GeSn6C (space group P3m1), -1.2% biaxial strain in the (0001) plane by GGA-PBEsol => average DOS within approximately ±0.2 eV of the Fermi level 0.333 states/eV per atom, strain-induced change in total energy 2.356 meV/atom, avg. in-plane stress (+ = tension) -1.178 GPa